Calculated properties

Si(100)-(2×1), with one Br on each dimer atom, etch step (*Si)2(*SiBr)SiBr + HCl(g) → (*Si)2SiBrCl + *SiHBr (HCl breaking the Si-Si dimer bond), 1.18 nm² cell
functional: transition-state theory on HSE06-D3(BJ)//r²SCAN+rVV10 with a ωB97M-V cluster correction
remark: r2SCAN+rVV10 missed its lab check on barriers
base-10 logarithm of the reaction rate in s⁻¹ per unoccupied site, starting from the gaseous reactant at 1 Torr and 25 °C: -32.4
base-10 logarithm of the reaction rate in s⁻¹ per unoccupied site, starting from the gaseous reactant at 1 Torr and 250 °C: -17.4
base-10 logarithm of the reaction rate in s⁻¹ per unoccupied site, starting from the gaseous reactant at 1 Torr and 600 °C: -9.2
log10 k (k in s⁻¹, reaction from the adsorbed state, 25 °C): -27.3
log10 k (k in s⁻¹, reaction from the adsorbed state, 250 °C): -11.2

α-cristobalite SiO2(101) with 4.9 single Si-OH groups per nm², reaction O-Hf(C5H5)(NMe2)2* + H2 → O-HfH(C5H5)(NMe2)* + HNMe2 (co-reactant's ligand exchange; following O-H* + HfCp(NMe2)3 → O-Hf(C5H5)(NMe2)2* + HNMe2; the grafted Hf is bonded to one O of the surface), 1.63 nm² cell
functional: transition-state theory on RPBE//r²SCAN+rVV10
remark: r2SCAN+rVV10 missed its lab check on barriers; a lower path may exist
log₁₀ of the rate of crossing the barrier from the gas, per free site, in s⁻¹, at p = 1 Torr and T = 100 °C: -16.0
log₁₀ of the rate of crossing the barrier from the gas, per free site, in s⁻¹, at p = 1 Torr and T = 200 °C: -11.8
log₁₀ of the rate of crossing the barrier from the gas, per free site, in s⁻¹, at p = 1 Torr and T = 300 °C: -9.0
log₁₀ of the rate of crossing the barrier from the gas, per free site, in s⁻¹, at p = 1 Torr and T = 400 °C: -7.1

Si0.5Ge0.5(100), with OH on each dimer's Si and H on its Ge, on alternate sides of the row, reaction O-H* + MoO2Cl2 → O-MoO2Cl* + HCl (first ligand exchange), 1.22 nm² cell
functional: transition-state theory on HSE06-D3(BJ)//r²SCAN+rVV10
remark: r2SCAN+rVV10 missed its lab check on barriers; one random arrangement of the alloy
log₁₀ of the rate of crossing the barrier from the gas, per free site, in s⁻¹, at p = 1 Torr and T = 200 °C: 4.3
log₁₀ of the rate of crossing the barrier from the gas, per free site, in s⁻¹, at p = 1 Torr and T = 300 °C: 3.6
log₁₀ of the rate of crossing the barrier from the gas, per free site, in s⁻¹, at p = 1 Torr and T = 400 °C: 3.1
log10 of the surface reaction rate constant in s⁻¹, starting from the adsorbed state, at 100 °C: 5.3
log10 of the surface reaction rate constant in s⁻¹, starting from the adsorbed state, at 200 °C: 6.8
log10 of the surface reaction rate constant in s⁻¹, starting from the adsorbed state, at 300 °C: 7.9